Computed values

Crystal	Symmetry	Case	Theory	Remark	Result
In3Ga2P2Sb3	R3m	uniaxial strain ∥ [0001]: +0.5%	HSE06	-	volume 29.0 Å³ per atom
CuScCl4	I-4	-	r2SCAN	-	D_calc 2.589 g cm⁻³; average nearest-neighbor distance 2.314 angstrom; cell length c 10.57 angstrom; ⟨d⟩ from the Sc site to its 4 NNs 2.359 angstrom
ZrPd3	Pm-3m	-	optPBE-vdW	-	DOS within ~0.2 eV of EF 0.464 states/eV per atom; average vF 2.381 10⁵ m/s
BaCuO2	Cmcm	-	HSE06	doubtful: a missing or small moment may come from starting with too little spin, or none	DOS within ~0.2 eV of EF 0.128 states/eV per atom
anti-CdI2-type Ti2O	P-3m1	+1.5% shear strain between [11-20] and [1-100]	r2SCAN	-	average nearest-neighbor distance 2.127 angstrom; shortest O nearest-neighbour distance 2.127 angstrom; maximum first-shell bond length around oxygen 2.152 angstrom
Hf2SiO	P63/mmc	+1.5% biaxial strain in the (0001) plane	HSE06	without LO-TO splitting	highest-frequency Γ mode without LO–TO splitting 450 1/cm
ordered Sn0.5Ge0.5	Imm2	+3.38% shear, axes [010] and [100]	r2SCAN	without LO-TO splitting	highest-frequency Γ mode without LO–TO splitting 250 1/cm
NbZr3	Pmm2	-	PET-OMAD-S (machine-learned potential)	-	enthalpy of formation 0.10 eV atom⁻¹
TaAu4	C2/m	lattice fixed to that of VAu4	BEEF-vdW	-	DOS within ~0.4 eV of EF 0.755 states/eV per atom
Cd4Hg2S4TeSe	P1	+1.5% (001) biaxial strain	PBEsol0	-	calculated direct gap Eg,dir 1.652 eV
Y2MnZnC	P4/mmm	-	HSE06	doubtful: it relaxed to a cell whose proportions differ from the given one's by over 8%	magnetization M 0.69 μ_B/atom
Cs2NaLiTeSe	I212121	-	r2SCAN+D3(BJ)	doubtful: it includes the strain energy of another functional's geometry	formation energy referenced to the P-4m2 phases of Cs2NaLiTe2 and Cs2NaLiSe2 12.18 meV/atom